With PET-OMAD-S (machine-learned potential), we obtain for RbNa2Tl3I6 (No. 12) (remark: without LO-TO splitting) a maximum zone-center phonon frequency (no LO-TO splitting) of 114 cm⁻¹.
Calculations on Pb2HgSnS4 (Pmm2) with SevenNet-0 (machine-learned potential) (remark: without LO-TO splitting) yield a maximum zone-center phonon frequency (no LO-TO splitting) of 228 cm⁻¹.